Simulation summary

hexagonal InSc2N in P63/mmc
functional: DFT-r2SCAN
formation energy: -1.33 eV/atom

rhombohedral Zn4TeS3 in R3m
functional: DFT-r2SCAN
formation energy: -0.81 eV/atom

orthorhombic Mn4Zr3Si4 in Immm
functional: DFT-r2SCAN
formation energy: -0.67 eV/atom

rhombohedral FeTe6O13 in R-3
functional: r²SCAN+U
formation energy: -1.21 eV/atom